| compound | space group | theory | remark | E_mix (ref. Pd2AuZn and Pd2CuZn, both P4/mmm) [meV atom⁻¹] |
|---|---|---|---|---|
| Pd6Cu2AuZn3 | Cmmm | AM05 | doubtful: it includes the strain energy of another functional's geometry | 17.77 |